| Compound | Symmetry | System | Method | Remark | Formation enthalpy [eV/atom] |
|---|---|---|---|---|---|
| Hf2Pt3S7Se3 | Cm | - | rVV10 | - | -0.81 |
| LaLu3Te2SeS | Pm, No. 6 | - | GGA-PBEsol | - | -1.57 |
| molybdenum gallium boride (Mo3Ga2B2) | Immm, No. 71 | - | LAK | doubtful: it includes the strain energy of another functional's geometry | 0.13 |
| TaMo2Se6 | Cm | sheet, 1 layer | rVV10 | - | -0.53 |
| RbMgRhCl6 | P312 | - | r2SCAN meta-GGA | - | -1.62 |
| Lu2S2Te | Immm | - | HSE06 hybrid DFT | - | -2.04 |
| Ba3SrHf2Se8 | Pm | - | GGA-PBEsol | - | -1.69 |
| strontium rhodium cobalt arsenide (SrRhCoAs2) | I-4m2, No. 119 | - | GGA-PBEsol | - | -0.70 |